Sc4MgPdAl2 (space group R-3m) | r²SCAN | absorption of a small sphere in water (400 to 700 nm) 20 μm²/μm³ | absorption of a small sphere in water (700 to 1350 nm) 5.5 μm²/μm³
Pt3Ge (space group C2/m) | r²SCAN | resistivity times mean free path along worst axis 63.9 ×10⁻¹⁶ Ω m²